Computed values

At the DFT (PBE) level, PaPt in Pm-3m shows an average volume per atom of 21.6 Å3/atom.
At the VASP (HSE06, coarse mesh) level, Ga₂In₂As₃P at a strain of −1.2% shows a radiative recombination coefficient B of 1.19 10⁻¹⁰ cm³/s, a log10(direct Auger coefficient C_n) of -30.29 cm⁶/s, a log10 of the direct Auger recombination coefficient for holes of -28.80 cm⁶/s and a height of the lowest side valley (X or L) of 0.418 eV.